Calculated properties

r²SCAN+rVV10 predicts that a freestanding (111)-oriented film of R3-phase HfO$_2$ (5 cation layers thick) (indexed to lattice parameters 5.1, 5.1 and 5.1 Å, each 44 Å² cell with 1 additional F⁻ on the positive surface and an equal number of F on O sites of the negative surface) (remark: not checked against measurements; it may have no barrier to the lower form; only metastable) has a mean bond length of O bound to 4 cations (at the polarization's positive face) of 2.16 Å and a mean Bader charge of O bound to 4 cations (at the polarization's positive face) of -1.34 e.

ωB97M-V/SMD//B3LYP-D4 gives the transition state in the aqueous cleavage of the In-N bond of InCl2(H2O)-NH2 (a cluster model of InN) by OH⁻ (3 further explicit waters, etchant at 1 mol/L, hydrolysis; at this point: In-N breaks) a In-N Wiberg bond order (bond to the leaving group) of 0.08, an intrinsic atomic orbital charge on the central In of 1.31 e and an intrinsic atomic orbital charge on the leaving N of -0.84 e.

binary-encounter-Bethe (BEB) theory on Hartree-Fock orbitals with an ωB97M-V threshold gives gaseous InEt (name: ethylindium) (remark: not checked against measurements) an electron-impact ionization rate coefficient (Maxwellian electrons, kT = 2 eV) of 1e-15 m³/s, an electron-impact ionization rate coefficient (Maxwellian electrons, kT = 3 eV) of 5e-15 m³/s, an electron-impact ionization rate coefficient (Maxwellian electrons, kT = 5 eV) of 2.2e-14 m³/s and an electron-impact ionization rate coefficient (Maxwellian electrons, kT = 10 eV) of 8.9e-14 m³/s.

harmonic transition-state theory on r²SCAN+rVV10//rev-vdW-DF2 gives the reaction of adsorbed TiHBr$_3$ with adsorbed H to form adsorbed TiBr$_3$ and adsorbed H$_2$ on the Al-terminated (110) facet of Al$_3$Ti (remark: the same calculation in rev-vdW-DF2 missed its lab check on barriers; may include the slab's own magnetism; the program warned about an electronic state; the saddle is only one stage's, and another may be higher; DFT didn't follow the whole path) a log10 of the backward rate constant in s⁻¹ (300 °C, per site at unit coverages) of 6.3.

r2SCAN predicts that wurtzite GaN with Nd on 4.17% of the cation sites (stress-free, one quasi-random Ga46Nd2N48 cell) (remark: not checked against measurements) has a static permittivity perpendicular to c (at fixed strain) of 10.13 and a static permittivity along c (at fixed strain) of 11.25.

RPBE//r²SCAN+rVV10 predicts that the reaction O-H* + HfBr4 → O-HfBr3* + HBr (first ligand exchange) on SiO$_2$(101) surface (α-cristobalite) bearing 4.9 OH/nm² as single silanols (A = 1.63 nm² per surface cell) (remark: r2SCAN+rVV10 missed its lab check on barriers; a lower path may exist) has an activation barrier (from the adsorbed state) of 0.50 eV, a transition-state energy (relative to the separated reactants) of 0.87 eV, a reverse barrier (from an intermediate) of 0.61 eV and an overall barrier (largest rise from any state to a later one, desorption included) of 0.87 eV.

LAK on r²SCAN geometries gives a Ga atom (bonded to 4 O; 2.71 Å from the defect) at an O vacancy holding two H (charge 0; as two H on metals; the missing O was bonded to 1 In, 1 Ga and 1 Zn; nearest metals Zn at 2.6 Å, In at 2.6 Å, Ga at 2.7 Å, Zn at 2.9 Å and Zn at 3.2 Å) in a-InGaZnO$_4$ at a low density of 5.53 g/cm³ (remark: such values missed their lab check; a learned potential made the glass) a quadrupole coupling C_Q of ⁷¹Ga of 23.6 MHz.

r²SCAN+rVV10//rev-vdW-DF2 predicts that the reaction MoH2Cp2* → MoH2(cyclo[CCHCHCHCH])(Cp)* + H* on Mo(110) precovered with 4.6 H per nm² (in-plane cell area 1.75 nm²) (remark: the same calculation in rev-vdW-DF2 missed its lab check on clean surfaces' barriers) has an activation barrier from the adsorbed reactant of 0.96 eV and an energy of the transition state relative to the gas-phase reactant of -3.96 eV.

PBEsol ΔSCF on r²SCAN+rVV10 geometries gives a C atom (in C2F3O2; bonded to 2 O and C) of reacted CF3COOH (split into C2F3O2 (on Ti) and H (on N)) on TiN(100) (clean surface) (areal coverage of 0.86 per square nanometer) (remark: not checked against measurements; other products may be lower) a core-level C 1s binding-energy shift (relative to C bonded to 2 O and C in gaseous CF3COOH, after adding the adsorbate-free surface's work function) of -5.75 eV.

rev-vdW-DF2//r²SCAN+rVV10 predicts that the reaction 1/2 Br2(g) → Br(surface) on initially bare NiAl(110), after adsorbing 1.1 Br per nm² (0.92 nm² cell) (remark: r2SCAN+rVV10 missed its lab check) has a mean reaction energy (from zero up to this coverage) of -1.68 eV.

harmonic transition-state theory on rev-vdW-DF2 gives loss of a C atom from CH$_3$C(C)O* to the Ru(0001) surface, leaving CH$_3$CO* + C* (remark: this method missed its lab check on barriers) a log10 of the forward rate constant in s⁻¹ (200 °C) of 7.8, a log10 of the forward rate constant in s⁻¹ (300 °C) of 8.6, a log10 of the forward rate constant in s⁻¹ (400 °C) of 9.2 and a log10 of the backward rate constant in s⁻¹ (300 °C, per site at unit coverages) of 6.9.

r²SCAN ΔSCF on HSE06 geometries predicts that a Hf atom (bonded to 6 O at 1.96 to 2.17 Å; 5.3 Å into the amorphous HfO2 from the interface) in a stack of HfO2 on Ga-terminated GaAs(001) (remark: atoms' shifts narrowly missed their lab check; one small model of the interface; the frozen core made Hf's shifts 21% too large in test molecules) has a core-level Hf 4f binding-energy shift (relative to the mean line inside the amorphous HfO2) of -0.42 eV.

PBEsol on r²SCAN+rVV10 geometries predicts that an unsupported 5-cation-layer ZrO$_2$ (111) slab cleaved from the monoclinic P21/c phase (NH$_3$ coverage of 3 per 49 Å² on each side) (remark: not checked against measurements) has a surface energy (mean of both faces, relative to the crystal and free NH3 at 0 K) of 0.32 J/m², an energy relative to the bulk monoclinic (P21/c) phase and free NH3 at 0 K of 97.1 meV per cation and an energy change from the bare film (per NH3 taken up, negative if favorable) of -0.995 eV.

r2SCAN gives an added Mg atom in hydrogenated amorphous silicon carbide with 42% H (SiC:H) (charge 0 e, most stable site in each amorphous cell, cell-averaged) (remark: the glass is a bond-switching model) a net spin moment of 0 μB.

LDA gives tetragonal (P42/nmc) HfO$_2$ doped with 37.5 at.% Ce (cation basis) (fully relaxed, single Hf$_{20}$Ce$_{12}$O$_{64}$ SQS) (remark: the tetragonal cell is distorted, and is tetragonal only on average) a shortest edge of the pseudocubic cell of 5.144 Å, a middle edge of the pseudocubic cell of 5.168 Å and a longest edge of the pseudocubic cell of 5.226 Å.

dielectric-dependent r²SCAN hybrid on r²SCAN geometries predicts that the 90° Shockley partial dislocation in Al1 As1 [F$\bar{4}$3m, No. 216] (Burgers vector 1/6⟨112⟩, line along ⟨110⟩, glide plane (111), core structure: glide set, with the double-period reconstruction, dipole array with cores 20 Å apart) (remark: not checked against measurements) has a line energy (core, elastic and stacking fault parts, mean of the Al and As cores) of 0.642 eV/Å.

r²SCAN-D4//PBE0-D3(BJ) gives the gas-phase reaction Ru3F15 → 3 RuF5 (remark: not checked against measurements; a ground state's spin is unsure) a dissociation enthalpy at 298 K of 327.5 kJ/mol.

scalar-relativistic PBE0 gives a free pair of neutral sulfur and titanium atoms (lowest-energy state found, with respect to the isolated atoms) (remark: not checked against measurements) an interaction energy (1 Å apart) of 69.60 eV, an interaction energy (1.1 Å apart) of 44.02 eV, an interaction energy (1.2 Å apart) of 28.18 eV, an interaction energy (1.3 Å apart) of 17.15 eV, an interaction energy (1.4 Å apart) of 9.223 eV and an interaction energy (1.5 Å apart) of 3.936 eV.

r²SCAN-D4/SMD//B3LYP-D4 with no outer waters gives the complexation of aqueous [WO$_2$(H$_2$PO$_4$)(OH)(H$_2$O)$_2$] by H$_3$PO$_4$ to form [WO(H$_2$PO$_4$)$_2$(OH)$_2$(H$_2$O)] with loss of H$_2$O (ligand, in any protonation state: phosphate) (remark: not checked against measurements, and ωB97M-V/SMD's mean absolute error on binding constants is 8.1 log units) a log10 of the equilibrium constant at 25 °C of 3.9.

ωB97X-D3(BJ) predicts that gaseous CH2=CHCN⁺ (doublet, cation of: acrylonitrile) has a C-H bond length of 1.087 Å, a shortest C-C bond length of 1.387 Å, a longest C-C bond length of 1.398 Å and a C-N bond length of 1.171 Å.

rev-vdW-DF2 gives a bilayer of α-In2Se3 (fourfold side up) on α-In2Se3 (fourfold side down) in AbBcA CaBbC stacking (site order: bottom to top, uppercase = anion) (remark: not checked against measurements) a calculated band gap of 0.50 eV.

r²SCAN-D4//ωB97X-D3(BJ) predicts that the gas-phase dissociative electron attachment e⁻ + InH2(NEt2) → InH(NEt2)⁻ + H (remark: not checked against measurements) has a thermochemical threshold energy at 0 K of 1.31 eV.

TASK on r²SCAN geometries predicts that SiGe (F-43m) with 6.25% of the Ge atoms replaced by P (1.5×10²¹ cm⁻³) (ordered alloy, periodic dopants in charge state q = 0, undoped lattice parameters from r2SCAN, w/o SOC) (remark: not checked against measurements) has a dopant scattering potential for electrons (rms matrix element times cell volume, between states 1.13 Å⁻¹ apart and 0.07 eV from the band edge) of 7 eV Å³.

LC-ωPBE-D3(BJ)/SMD//B3LYP-D4 predicts that the cleavage of the Si-N bond in Si(OH)$_3$-NHSiF$_3$ (a Si3N4 model cluster) by aqueous F⁻ (associative attack at 1 molar etchant, with 3 more water molecules included explicitly) (remark: this method missed its lab check; ωB97M-V's Si-N barriers are far below those from measured etch rates) has a Gibbs energy barrier at 25 °C (largest rise from the reactants or any minimum reached first) of 81.0 kJ/mol and a log10 of the Eyring rate per bond in s⁻¹ (25 °C, 1 mol/L of etchant) of -1.4.

rev-vdW-DF2//r²SCAN+rVV10 predicts that the etch step (*Ge)(*GeH)(*Si)SiH + HF(g) → (*Ge)(*GeH)(*Si)SiF + H2(g) (HF replacing H) on Si$_{0.5}$Ge$_{0.5}$(100) 2×1 with a single H bonded to each dimer atom (initial bond lengths at one Si site: Si–H 1.49 Å, Si–Si 2.36 Å, Si–Ge 2.40 and 2.45 Å, cell area 1.22 nm²) (remark: r2SCAN+rVV10 missed its lab check on barriers; one random arrangement of the alloy) has an activation barrier (from the adsorbed state) of 1.21 eV, a transition-state energy (relative to the separated reactants) of 1.02 eV, a reverse barrier (from the adsorbed products) of 2.07 eV and an overall barrier (largest rise from any state to a later one, desorption included) of 1.21 eV.

HSE06 (partly with r²SCAN force constants) + T-matrix and Boltzmann transport predicts that an interstitial Li atom (Li$_\text{i}$) in diamond cubic Si (defects of charge +1 at 1 × 10²⁰ cm⁻³, no scattering by free electrons or holes) (remark: the same calculation in r2SCAN missed its lab check on dopants that give free carriers) has a mean phonon-defect scattering rate (1 THz) of 0.0070 ns⁻¹, a mean phonon-defect scattering rate (1.5 THz) of 0.039 ns⁻¹, a mean phonon-defect scattering rate (2 THz) of 0.14 ns⁻¹, a mean phonon-defect scattering rate (3 THz) of 1.3 ns⁻¹, a mean phonon-defect scattering rate (4 THz) of 13 ns⁻¹ and a mean phonon-defect scattering rate (6 THz) of 37 ns⁻¹.

HSE06 predicts that a pair made of substitutional F on the O site and substitutional Mg on the In site (FO–MgIn) in c-In$_2$O$_3$ (charge +1, spin 1/2, on the In site with 6 O at a mean 2.18 Å, about C1 symmetry, nucleus: O with 4 In at 2.14 to 2.30 Å, 2.7 Å from the atom with the most spin) has an isotropic ¹⁷O hyperfine coupling a of -12.2 MHz, an axial ¹⁷O hyperfine coupling b (A∥ = a + 2b) of -14.7 MHz, a quadrupole coupling eQVzz/h of ¹⁷O of -1.35 MHz, a field-gradient asymmetry η of 0.69, a net spin on the atom (in its Voronoi cell) of 0.082 electrons and a net s spin on the atom (in its PAW sphere) of 0.002 electrons.

r²SCAN-D4/SMD//B3LYP-D4 with no outer waters predicts that the aqueous conversion of [MoO2(C9H6NO)(OH)(H2O)] (distorted octahedral, singlet, ligand bound by 1 phenolic O and 1 ring N) to [MoO2(C9H6NO)(OH)] (trigonal bipyramidal, singlet, ligand bound by 1 phenolic O and 1 ring N) (balanced by liquid water; ligand, in any protonation state: 8-hydroxyquinolinate) (remark: not checked against measurements) has a standard Gibbs energy change at 25 °C of 5.1 kJ/mol.

ωB97X-D3(BJ) gives gaseous SiF3(dmp) (name: (3-dimethylaminopropyl)trifluorosilane) a zero-point energy of 4.926 eV.

PBEsol gives Ce:HfO$_2$ in the antipolar Pbca phase, 6.25 cation% Ce (Hf$_{30}$Ce$_2$O$_{64}$ SQS supercell, one configuration, matched to the polar phase's (111) plane at +3% biaxial strain, own lowest-energy orientation) (remark: not checked against measurements) a shortest edge of the pseudocubic cell of 5.101 Å, a middle edge of the pseudocubic cell of 5.125 Å and a longest edge of the pseudocubic cell of 5.297 Å.

a collision-limit estimate on PBE0-D3(BJ) gives the gas-phase reaction GaMe2(NMe2) → GaMe(NMe2) + Me (remark: not checked against measurements) a log10 of an upper bound on the high-pressure rate constant in s⁻¹ (200 °C) of -16.0, a log10 of an upper bound on the high-pressure rate constant in s⁻¹ (300 °C) of -9.9 and a log10 of an upper bound on the high-pressure rate constant in s⁻¹ (400 °C) of -5.7.

detailed balance with unit sticking on r²SCAN+rVV10//rev-vdW-DF2 predicts that SiI$_3$CH$_2$CHCH$_2$ on the silicon-terminated IrSi(011) surface, Miller index referred to axes b < a < c (remark: the same calculation in rev-vdW-DF2 missed its lab check on binding energies) has a log10 of the desorption rate constant in s⁻¹ (200 °C) of -0.1, a log10 of the desorption rate constant in s⁻¹ (300 °C) of 3.4 and a log10 of the desorption rate constant in s⁻¹ (400 °C) of 5.8.